Cu2BeSiTe4 (I-42m), electrons / HSE06 with spin–orbit coupling / Seebeck coefficient α for a doping density of 1e+18/cm³ at 900 K: -303 μV K⁻¹ / Seebeck coefficient α for a doping density of 1e+19/cm³ at 900 K: -368 μV K⁻¹ / Seebeck coefficient α for a doping density of 1e+20/cm³ at 900 K: -202 μV K⁻¹ / Seebeck coefficient α for a doping density of 1e+21/cm³ at 900 K: -114 μV K⁻¹
MgCdS2 (P-4m2), electrons / r2SCAN with spin–orbit coupling / Seebeck coefficient α for a doping density of 1e+18/cm³ at 900 K: -453 μV K⁻¹ / Seebeck coefficient α for a doping density of 1e+19/cm³ at 900 K: -260 μV K⁻¹ / Seebeck coefficient α for a doping density of 1e+20/cm³ at 900 K: -100 μV K⁻¹
Zn<sub>3</sub>BeS<sub>4</sub> (R3m), n-type conduction / r2SCAN with spin–orbit coupling / Seebeck coefficient α for a doping density of 1e+18/cm³ at 900 K: -504 μV K⁻¹ / Seebeck coefficient α for a doping density of 1e+19/cm³ at 900 K: -315 μV K⁻¹ / Seebeck coefficient α for a doping density of 1e+20/cm³ at 900 K: -180 μV K⁻¹
tetragonal ZrOS (P4/nmm), holes / HSE06 with spin–orbit coupling / Seebeck coefficient α for a doping density of 1e+18/cm³ at 900 K: 638 μV K⁻¹ / Seebeck coefficient α for a doping density of 1e+19/cm³ at 900 K: 441 μV K⁻¹ / Seebeck coefficient α for a doping density of 1e+20/cm³ at 900 K: 253 μV K⁻¹ / Seebeck coefficient α for a doping density of 1e+21/cm³ at 900 K: 100 μV K⁻¹
Bi<sub>3</sub>SbSe<sub>6</sub> (P2<sub>1</sub>/m), hole-type charge carriers / HSE06 with spin–orbit coupling / Seebeck coefficient α for a doping density of 1e+18/cm³ at 900 K: -62 μV K⁻¹ / Seebeck coefficient α for a doping density of 1e+19/cm³ at 900 K: 473 μV K⁻¹ / Seebeck coefficient α for a doping density of 1e+20/cm³ at 900 K: 318 μV K⁻¹ / Seebeck coefficient α for a doping density of 1e+21/cm³ at 900 K: 136 μV K⁻¹
Cs2Al2O(PO4)2 (P-1), electrons / r2SCAN with spin–orbit coupling / Seebeck coefficient α for a doping density of 1e+18/cm³ at 900 K: -537 μV K⁻¹ / Seebeck coefficient α for a doping density of 1e+19/cm³ at 900 K: -340 μV K⁻¹ / Seebeck coefficient α for a doping density of 1e+20/cm³ at 900 K: -158 μV K⁻¹
K<sub>3</sub>Na<sub>2</sub>LiTeO<sub>6</sub> (Cc), n-type conduction / HSE06 with spin–orbit coupling / Seebeck coefficient α for a doping density of 1e+18/cm³ at 900 K: -535 μV K⁻¹ / Seebeck coefficient α for a doping density of 1e+19/cm³ at 900 K: -339 μV K⁻¹ / Seebeck coefficient α for a doping density of 1e+20/cm³ at 900 K: -157 μV K⁻¹
B6P (R-3m), electrons / r2SCAN with spin–orbit coupling / Seebeck coefficient α for a doping density of 1e+18/cm³ at 900 K: -638 μV K⁻¹ / Seebeck coefficient α for a doping density of 1e+19/cm³ at 900 K: -440 μV K⁻¹ / Seebeck coefficient α for a doping density of 1e+20/cm³ at 900 K: -248 μV K⁻¹ / Seebeck coefficient α for a doping density of 1e+21/cm³ at 900 K: -99 μV K⁻¹
brownmillerite Sr<sub>2</sub>ScGaO<sub>5</sub>, n-type conduction / HSE06 with spin–orbit coupling / Seebeck coefficient α for a doping density of 1e+18/cm³ at 900 K: -538 μV K⁻¹ / Seebeck coefficient α for a doping density of 1e+19/cm³ at 900 K: -342 μV K⁻¹ / Seebeck coefficient α for a doping density of 1e+20/cm³ at 900 K: -159 μV K⁻¹
NH<sub>4</sub>CsF<sub>2</sub> (Pnma), hole-type charge carriers / r2SCAN with spin–orbit coupling (remark: The holes are so heavy that they may hop rather than move in bands, which the calculation assumes) / Seebeck coefficient α for a doping density of 1e+18/cm³ at 900 K: 887 μV K⁻¹ / Seebeck coefficient α for a doping density of 1e+19/cm³ at 900 K: 688 μV K⁻¹ / Seebeck coefficient α for a doping density of 1e+20/cm³ at 900 K: 490 μV K⁻¹ / Seebeck coefficient α for a doping density of 1e+21/cm³ at 900 K: 294 μV K⁻¹
HgAs<sub>2</sub> (P-3m1), n-type conduction / HSE06 with spin–orbit coupling / Seebeck coefficient α for a doping density of 1e+18/cm³ at 900 K: -86 μV K⁻¹ / Seebeck coefficient α for a doping density of 1e+19/cm³ at 900 K: -161 μV K⁻¹ / Seebeck coefficient α for a doping density of 1e+20/cm³ at 900 K: -207 μV K⁻¹ / Seebeck coefficient α for a doping density of 1e+21/cm³ at 900 K: -88 μV K⁻¹
BaSrCaWO6 (P-1), electrons / r2SCAN with spin–orbit coupling / Seebeck coefficient α for a doping density of 1e+18/cm³ at 900 K: -756 μV K⁻¹ / Seebeck coefficient α for a doping density of 1e+19/cm³ at 900 K: -558 μV K⁻¹ / Seebeck coefficient α for a doping density of 1e+20/cm³ at 900 K: -361 μV K⁻¹ / Seebeck coefficient α for a doping density of 1e+21/cm³ at 900 K: -173 μV K⁻¹
Rb<sub>2</sub>Au<sub>3</sub>Tl (Pmma), n-type conduction / r2SCAN with spin–orbit coupling (remark: The undoped crystal's own electrons and holes change the coefficient by 10 μV/K or more up to 10²⁰ per cm³ at 300 K, up to 10²⁰ at 600 K and up to 10²¹ at 900 K, and the second set's often at heavier doping and lower temperature too. Those values hang on the overlap, and on giving electrons and holes the same relaxation time. r2SCAN can close a real gap. HSE06 gives these bands no gap) / Seebeck coefficient α for a doping density of 1e+18/cm³ at 900 K: -14 μV K⁻¹ / Seebeck coefficient α for a doping density of 1e+19/cm³ at 900 K: -15 μV K⁻¹ / Seebeck coefficient α for a doping density of 1e+20/cm³ at 900 K: -21 μV K⁻¹ / Seebeck coefficient α for a doping density of 1e+21/cm³ at 900 K: -50 μV K⁻¹
Ge<sub>3</sub>SeS<sub>2</sub> (P2<sub>1</sub>/m), n-type conduction / HSE06 with spin–orbit coupling / Seebeck coefficient α for a doping density of 1e+18/cm³ at 900 K: -557 μV K⁻¹ / Seebeck coefficient α for a doping density of 1e+19/cm³ at 900 K: -413 μV K⁻¹ / Seebeck coefficient α for a doping density of 1e+20/cm³ at 900 K: -241 μV K⁻¹ / Seebeck coefficient α for a doping density of 1e+21/cm³ at 900 K: -126 μV K⁻¹
BiRhS (P2<sub>1</sub>3), n-type conduction / HSE06 with spin–orbit coupling / Seebeck coefficient α for a doping density of 1e+18/cm³ at 900 K: 139 μV K⁻¹ / Seebeck coefficient α for a doping density of 1e+19/cm³ at 900 K: -335 μV K⁻¹ / Seebeck coefficient α for a doping density of 1e+20/cm³ at 900 K: -382 μV K⁻¹ / Seebeck coefficient α for a doping density of 1e+21/cm³ at 900 K: -192 μV K⁻¹
SrIr<sub>2</sub>B<sub>2</sub> (Fddd), hole-type charge carriers / r2SCAN with spin–orbit coupling (remark: The undoped crystal's own electrons and holes change the coefficient by 10 μV/K or more up to 10²¹ per cm³ at 300 K, up to 10²¹ at 600 K and up to 10²¹ at 900 K, and the second set's often at heavier doping and lower temperature too. Those values hang on the overlap, and on giving electrons and holes the same relaxation time. r2SCAN can close a real gap. HSE06 gives these bands no gap) / Seebeck coefficient α for a doping density of 1e+18/cm³ at 900 K: 33 μV K⁻¹ / Seebeck coefficient α for a doping density of 1e+19/cm³ at 900 K: 33 μV K⁻¹ / Seebeck coefficient α for a doping density of 1e+20/cm³ at 900 K: 35 μV K⁻¹ / Seebeck coefficient α for a doping density of 1e+21/cm³ at 900 K: 40 μV K⁻¹
rooseveltite (bismuth arsenate), hole-type charge carriers / HSE06 with spin–orbit coupling / Seebeck coefficient α for a doping density of 1e+18/cm³ at 900 K: 812 μV K⁻¹ / Seebeck coefficient α for a doping density of 1e+19/cm³ at 900 K: 614 μV K⁻¹ / Seebeck coefficient α for a doping density of 1e+20/cm³ at 900 K: 416 μV K⁻¹ / Seebeck coefficient α for a doping density of 1e+21/cm³ at 900 K: 217 μV K⁻¹
Cu<sub>3</sub>GaAl<sub>2</sub>Se<sub>6</sub> (C2), hole-type charge carriers / HSE06 with spin–orbit coupling / Seebeck coefficient α for a doping density of 1e+18/cm³ at 900 K: 697 μV K⁻¹ / Seebeck coefficient α for a doping density of 1e+19/cm³ at 900 K: 499 μV K⁻¹ / Seebeck coefficient α for a doping density of 1e+20/cm³ at 900 K: 307 μV K⁻¹ / Seebeck coefficient α for a doping density of 1e+21/cm³ at 900 K: 144 μV K⁻¹
TiBe (Pm-3m), n-type conduction / r2SCAN with spin–orbit coupling (remark: The undoped crystal's own electrons and holes change the coefficient by 10 μV/K or more up to 10²¹ per cm³ at 300 K, up to 10²¹ at 600 K and up to 10²¹ at 900 K, and the second set's often at heavier doping and lower temperature too. Those values, of which some even have their sign reversed, hang on the overlap, and on giving electrons and holes the same relaxation time. HSE06 gives these bands no gap) / Seebeck coefficient α for a doping density of 1e+18/cm³ at 900 K: 19 μV K⁻¹ / Seebeck coefficient α for a doping density of 1e+19/cm³ at 900 K: 19 μV K⁻¹ / Seebeck coefficient α for a doping density of 1e+20/cm³ at 900 K: 17 μV K⁻¹ / Seebeck coefficient α for a doping density of 1e+21/cm³ at 900 K: -1 μV K⁻¹
Zn4Si2O7(OH)2·H2O (Imm2), holes / r2SCAN with spin–orbit coupling / Seebeck coefficient α for a doping density of 1e+18/cm³ at 900 K: 841 μV K⁻¹ / Seebeck coefficient α for a doping density of 1e+19/cm³ at 900 K: 643 μV K⁻¹ / Seebeck coefficient α for a doping density of 1e+20/cm³ at 900 K: 444 μV K⁻¹ / Seebeck coefficient α for a doping density of 1e+21/cm³ at 900 K: 246 μV K⁻¹
Bi2Mo3O12 (P21/c), holes / r2SCAN with spin–orbit coupling / Seebeck coefficient α for a doping density of 1e+18/cm³ at 900 K: 737 μV K⁻¹ / Seebeck coefficient α for a doping density of 1e+19/cm³ at 900 K: 539 μV K⁻¹ / Seebeck coefficient α for a doping density of 1e+20/cm³ at 900 K: 341 μV K⁻¹ / Seebeck coefficient α for a doping density of 1e+21/cm³ at 900 K: 148 μV K⁻¹
Na<sub>3</sub>TlO<sub>2</sub> (Pnma), n-type conduction / r2SCAN with spin–orbit coupling / Seebeck coefficient α for a doping density of 1e+18/cm³ at 900 K: -662 μV K⁻¹ / Seebeck coefficient α for a doping density of 1e+19/cm³ at 900 K: -464 μV K⁻¹ / Seebeck coefficient α for a doping density of 1e+20/cm³ at 900 K: -268 μV K⁻¹ / Seebeck coefficient α for a doping density of 1e+21/cm³ at 900 K: -95 μV K⁻¹
TbH2Br (R-3m), electrons / r2SCAN with spin–orbit coupling / Seebeck coefficient α for a doping density of 1e+18/cm³ at 900 K: -792 μV K⁻¹ / Seebeck coefficient α for a doping density of 1e+19/cm³ at 900 K: -594 μV K⁻¹ / Seebeck coefficient α for a doping density of 1e+20/cm³ at 900 K: -397 μV K⁻¹ / Seebeck coefficient α for a doping density of 1e+21/cm³ at 900 K: -207 μV K⁻¹
Nb<sub>2</sub>Co<sub>2</sub>InSb (I-42d), hole-type charge carriers / HSE06 with spin–orbit coupling / Seebeck coefficient α for a doping density of 1e+18/cm³ at 900 K: 451 μV K⁻¹ / Seebeck coefficient α for a doping density of 1e+19/cm³ at 900 K: 438 μV K⁻¹ / Seebeck coefficient α for a doping density of 1e+20/cm³ at 900 K: 256 μV K⁻¹ / Seebeck coefficient α for a doping density of 1e+21/cm³ at 900 K: 112 μV K⁻¹